[MACE-MPA-0 (machine-learned potential)] tetragonal tribarium silicate (I4/mcm), rhodium incorporated on the silicon sublattice (Rh_Si), site fraction 1/4: substitution energy E_sub = 8.82 eV
[PET-MAD-S 1.6 (machine-learned potential)] monoclinic titanium (C2/m), scandium at a substitutional site (Sc_Ti) (site 1 of 2), site fraction 1/36: substitution energy E_sub = 0.40 eV
[TM] Zr2Sn3S5Se5 (P3m1), Br substituting for S (site 3 of 5), 1 in 15 (remark: doubtful: it includes the strain energy of another functional's geometry): substitution energy E_sub = 0.00 eV
[HSE06] trigonal Ta₁₀Ga₆N (P-31m), cadmium incorporated on the gallium sublattice (Cd_Ga), site fraction 1/12: substitution energy E_sub = 2.48 eV
[r2SCAN+rVV10] trigonal molybdenum monophosphide (P3m1), iron incorporated on the molybdenum sublattice (Fe_Mo), site fraction 1/18: substitution energy E_sub = 1.43 eV
[SCAN] Zr2Si (I4/mcm), Ti substituting for Zr, 1 in 16 (remark: doubtful: it includes the strain energy of another functional's geometry): substitution energy E_sub = 0.44 eV
[MS0] tetragonal Ti₂MoPd (P4/mmm), hafnium incorporated on the molybdenum sublattice (Hf_Mo), site fraction 1/8 (remark: doubtful: it includes the strain energy of another functional's geometry): substitution energy E_sub = 0.77 eV
[HSE06] TiAl2 (I41/amd), W substituting for Ti, 1 in 8: substitution energy E_sub = 1.53 eV
[optB86b-vdW] C15 TiCo2 (Fd-3m), Al substituting for Ti, 1 in 8 (remark: doubtful: it includes the strain energy of another functional's geometry): substitution energy E_sub = 0.15 eV
[r2SCAN+D3(BJ)] orthorhombic AgCNS (Pnnm), germanium incorporated on the nitrogen sublattice (Ge_N), site fraction 1/8 (remark: doubtful: it includes the strain energy of another functional's geometry): substitution energy E_sub = 3.26 eV
[PET-OMat-S (machine-learned potential)] alpha-Sn (Fd-3m), Rh substituting for Sn, 1 in 32: substitution energy E_sub = 0.77 eV
[SCAN+rVV10] monoclinic AgZrPO₅ (C2/c), germanium incorporated on the phosphorus sublattice (Ge_P), site fraction 1/4 (remark: doubtful: it includes the strain energy of another functional's geometry): substitution energy E_sub = 4.02 eV
[PBEsol] cubic PdZn₇ (Fm-3m), aluminum incorporated on the zinc sublattice (Al_Zn) (next to 12 Zn), site fraction 1/28 (remark: doubtful): substitution energy E_sub = 0.22 eV
[PET-MAD-S 1.6 (machine-learned potential)] Sr2HFCl2 (P-4m2), Br substituting for Cl, 1 in 16: substitution energy E_sub = 0.54 eV
[HSE06] stannite CZGeSe (I-42m), ruthenium incorporated on the copper sublattice (Ru_Cu), site fraction 1/8 (remark: doubtful: it includes the strain energy of another functional's geometry): substitution energy E_sub = 1.86 eV
[HSE06] A15 Ti₃Au, vanadium incorporated on the gold sublattice, site fraction 1/8: substitution energy E_sub = 2.40 eV